Simulation summary

| formula | symmetry | case | functional | remark | result |
|---|---|---|---|---|---|
| CuAl2 | I4/mcm | dissolved Ga, rich limits set by the pure elements or spontaneous vacancies, ignoring other compounds | optB86b-vdW on r2SCAN geometries | the same calculation in r2SCAN missed its lab check; this route is in doubt | equilibrium activation energy of diffusion by Al vacancies, from its most stable site (Cu-rich) 1.66 eV; equilibrium activation energy of diffusion by Al vacancies, from its most stable site (Al-rich) 1.90 eV |
| NiAl | No. 221 | Cu solute, chemical potentials bounded by the elemental phases or spontaneous vacancy formation, competing compounds not considered | DFT (r2SCAN) | this method missed its lab check | equilibrium activation energy of diffusion by Al vacancies, from its most stable site (Ni-rich) 3.30 eV; equilibrium activation energy of diffusion by Al vacancies, from its most stable site (Al-rich) 5.59 eV |
| TiAl3 | No. 139 | Mn solute, chemical potentials bounded by the elemental phases or spontaneous vacancy formation, competing compounds not considered | DFT (r2SCAN) | this method missed its lab check; this route is in doubt | equilibrium activation energy of diffusion by Al vacancies, from its most stable site (Ti-rich) 2.85 eV; equilibrium activation energy of diffusion by Al vacancies, from its most stable site (Al-rich) 4.81 eV |
| Al3Sc | Pm-3m | dissolved Ni, rich limits set by the pure elements or spontaneous vacancies, ignoring other compounds | DFT (r2SCAN) | this method missed its lab check | equilibrium activation energy of diffusion by Al vacancies, from its most stable site (Al-rich) 2.82 eV; equilibrium activation energy of diffusion by Al vacancies, from its most stable site (Sc-rich) 2.17 eV |
| RuAl | Pm-3m | dissolved Pt, rich limits set by the pure elements or spontaneous vacancies, ignoring other compounds | PBEsol on r2SCAN geometries | the same calculation in r2SCAN missed its lab check; this route is in doubt | equilibrium activation energy of diffusion by Al vacancies, from its most stable site (Ru-rich) 7.55 eV; equilibrium activation energy of diffusion by Al vacancies, from its most stable site (Al-rich) 11.30 eV |